Computed values

Crystal & System & Theory & Remark & Ga 2p chemical shift in binding energy, referenced to the average of all Ga sites in the defect-free film [eV] \\
\hline
amorphous Ga2O3 & Ga atom (neighbours O at 1.83, 1.84 and 1.85 Å; H at 1.61 Å; nearest metal Ga at 2.91 Å; 1.61 Å from the defect) at an O vacancy holding one H (charge +1; as H on metal; the missing O was bonded to 3 Ga; nearest metals Ga at 1.7 Å, Ga at 1.9 Å, Ga at 2.1 Å, Ga at 3.3 Å and Ga at 3.4 Å) & r2SCAN ΔSCF & not checked against measurements; a learned potential made the glass; without the cell's charged background, about 0.2 eV higher per unit of positive charge & 0.11 \\